DFT results

Q: What does r2SCAN+SOC give for Ga4AlBN4BiSb [Cm] (remark: doubtful: the cell and its end members may not have kept one structure)?
A: The formation energy referenced to the Cm phases of Ga4AlBN4Sb2 and Ga4AlBN4Bi2 is 28.46 meV/atom.